DFT results

Q: What does HSE06, on the structure from r2SCAN, of the electrons alone, at long wavelengths give for C1 Li2 N2 (P63/mmc)?
A: The HSE06 refractive index is 1.666 and the HSE06 birefringence is 0.440.

Task: estimate the HSE06, on the structure from r2SCAN, of the electrons alone, at long wavelengths result for beta-Ca2SiO4 (P21/c).
Answer: HSE06 refractive index 1.726 and HSE06 birefringence 0.024
Experiment gives Ca2SiO4 (P21/c) a refractive index of 1.715 (β (larnite), at 589 nm) and a size of the birefringence of 0.023 (larnite, at 589 nm).

Task: estimate the HSE06, on the structure from r2SCAN, of the electrons alone, at long wavelengths result for C3 Co2 N6 (R-3c).
Answer: HSE06 refractive index 2.815 and HSE06 birefringence 1.550

Q: What does HSE06, on the structure from r2SCAN+rVV10, of the electrons alone, at long wavelengths give for NaAuSe (Cmme)?
A: The HSE06 refractive index is 2.253 and the HSE06 birefringence is 0.666.

Q: What does HSE06, on the structure from r2SCAN+rVV10, of the electrons alone, at long wavelengths give for Al1 O4 P1 (C2221)?
A: The HSE06 refractive index is 1.482 and the HSE06 birefringence is 0.006.
Experiment gives Al1 O4 P1 (berlinite, P3121) a refractive index of 1.524 (at 589 nm).

Task: estimate the HSE06, on the structure from r2SCAN, of the electrons alone, at long wavelengths result for scheelite-type KReO4.
Answer: HSE06 refractive index 1.608 and HSE06 birefringence 0.036
In the lab, it shows a refractive index of 1.643 (tetragonal, at 589 nm).

Task: estimate the HSE06, on the structure from r2SCAN+rVV10, of the electrons alone, at long wavelengths result for Na2PtC2 (P-3m1).
Answer: HSE06 refractive index 2.688 and HSE06 birefringence 1.641

Task: estimate the HSE06, on the structure from r2SCAN+rVV10, of the electrons alone, at long wavelengths result for Rb2Zn2TeS4 (C2/m).
Answer: HSE06 refractive index 2.258 and HSE06 birefringence 0.678

Task: estimate the HSE06, on the structure from r2SCAN+rVV10, of the electrons alone, at long wavelengths result for TlNbOF4 (P21/c).
Answer: HSE06 refractive index 1.696 and HSE06 birefringence 0.068

Q: What does HSE06, on the structure from r2SCAN, of the electrons alone give for ThVN3 (R3c)?
A: The HSE06 refractive index is 3.463 and the HSE06 birefringence is 0.569.

Task: estimate the HSE06, on the structure from r2SCAN, of the electrons alone, at long wavelengths result for Ruddlesden–Popper Sr3Ti2O7.
Answer: HSE06 refractive index 2.121 and HSE06 birefringence 0.026

Task: estimate the HSE06, on the structure from r2SCAN, of the electrons alone, at long wavelengths result for Cd1 F6 Pb1 (R-3).
Answer: HSE06 refractive index 1.542 and HSE06 birefringence 0.028

Task: estimate the HSE06, on the structure from r2SCAN+rVV10, of the electrons alone, at long wavelengths result for elpasolite K2NaAlF6.
Answer: HSE06 refractive index 1.387 and HSE06 birefringence 0.000
As measured, K2NaAlF6 (Fm-3m) has a refractive index of 1.376 (elpasolite, at 589 nm).

Q: What does HSE06, on the structure from r2SCAN, of the electrons alone give for KCO2(NO3) (P1)?
A: The HSE06 refractive index is 1.401 and the HSE06 birefringence is 0.180.

Task: estimate the HSE06, on the structure from r2SCAN+rVV10, of the electrons alone, at long wavelengths result for BaLa2S4 (I-42d).
Answer: HSE06 refractive index 2.505 and HSE06 birefringence 0.026

Q: What does HSE06, on the structure from r2SCAN, of the electrons alone, at long wavelengths give for B2 O6 Pb3 (R-3c)?
A: The HSE06 refractive index is 2.124 and the HSE06 birefringence is 0.241.

Task: estimate the HSE06, on the structure from r2SCAN+rVV10, of the electrons alone, at long wavelengths result for O3 Ti1 Tl2 (Pnma).
Answer: HSE06 refractive index 2.373 and HSE06 birefringence 0.035

Q: What does HSE06, on the structure from r2SCAN, of the electrons alone, at long wavelengths give for Al1 F6 Lu1 (R-3)?
A: The HSE06 refractive index is 1.390 and the HSE06 birefringence is 0.003.

Task: estimate the HSE06, on the structure from r2SCAN, of the electrons alone, at long wavelengths result for Au3 Rb1 Se2 (P-3m1).
Answer: HSE06 refractive index 2.338 and HSE06 birefringence 0.324

Task: estimate the HSE06, on the structure from r2SCAN, of the electrons alone result for Mg1 P2 Zn2 (P-3m1).
Answer: HSE06 refractive index 3.183 and HSE06 birefringence 0.003

Task: estimate the HSE06, on the structure from r2SCAN+rVV10, of the electrons alone, at long wavelengths result for Cd1 S4 Si1 Sn1 (I-4).
Answer: HSE06 refractive index 2.764 and HSE06 birefringence 0.064

Task: estimate the HSE06, on the structure from r2SCAN, of the electrons alone, at long wavelengths result for Mg1 Nb2 O6 (P-3).
Answer: HSE06 refractive index 2.050 and HSE06 birefringence 0.397

Task: estimate the HSE06, on the structure from r2SCAN, of the electrons alone, at long wavelengths result for Cd(HCO2)2 (Imm2).
Answer: HSE06 refractive index 1.565 and HSE06 birefringence 0.234

Task: estimate the HSE06, on the structure from r2SCAN, of the electrons alone, at long wavelengths result for Na2CdF4 (I-42d).
Answer: HSE06 refractive index 1.472 and HSE06 birefringence 0.022